Calculated properties

r2SCAN predicts that Rh2GeSi (P21/m) has an elastic constant C44 of 101 GPa, an elastic constant C55 of 104 GPa, an elastic constant C66 of 94.0 GPa, an elastic constant C15 of -7.0 GPa, an elastic constant C25 of -2.1 GPa and an elastic constant C35 of 9.7 GPa.
r2SCAN+rVV10 predicts that stannite Cu2CdSiTe4 has an average electron effective mass of 0.22 m_e.
r2SCAN+rVV10 gives FrHBrCl (#6) a mean Bader basin volume V_Bader of Fr of 43.6 Å3, a mean Bader basin volume V_Bader of H of 3.3 Å3, a mean Bader basin volume V_Bader of Br of 44.0 Å3 and a mean Bader basin volume V_Bader of Cl of 35.8 Å3.
r2SCAN gives Y2AuSn2 (#12) a mean Bader basin volume V_Bader of Y of 17.5 Å3, a mean Bader basin volume V_Bader of Au of 28.2 Å3 and a mean Bader basin volume V_Bader of Sn of 30.8 Å3.
r2SCAN+rVV10 gives Cs2Th2Se5 (Cmce) a heat of formation of -1.92 eV per atom.
r2SCAN predicts that SrIrIn3 (Pnma) has a minimum iridium–indium bond distance d_min of 2.66 Å and a minimum strontium–indium bond distance d_min of 3.35 Å.
HSE06 gives NaCd2PuO6 (R3) a theoretical energy gap of 2.85 eV.
r2SCAN+rVV10 predicts that Tl2Cr2TeSe6 (#12) has a volume per atom of 26.1 Å^3/atom.
r2SCAN gives MnRh5Ir2 (#139) a λ_dip (reflectance) of 450 nm and a reflectivity at the dip wavelength of 71 %.
r2SCAN gives CaIrPdSi2 (#119) a resistivity × MFP, worst axis of 17.3 ×10⁻¹⁶ Ω m².
r2SCAN predicts that type-I clathrate Ge19P4Br4 has a ∂Eg/∂p of 60.3 meV/GPa, a theoretical band gap volume deformation potential of -4.58 eV, a theoretical volume deformation potential of the minimum direct band gap of -4.68 eV and a K of 75.9 GPa.
r2SCAN+rVV10 gives Sn3O2F2 (#62) a density of states effective mass for electrons of 2.0 m_e, a conduction-band effective DOS at 300 K of 7e+19 cm⁻³, an energy of the next conduction band above the lowest one of 0.00 eV, an effective hole mass of 1.7 m_e, a hole DOS mass mdh of 3.0 m_e and an effective DOS Nv (T = 300 K) of 1.3e+20 cm⁻³.